1. Ba2NiPt6P (R-3m): r2SCAN meta-GGA 3p orbital population per P atom (occupied states) 3.7, mean energy of the filled phosphorus 3p states measured from the Fermi level -5.32 eV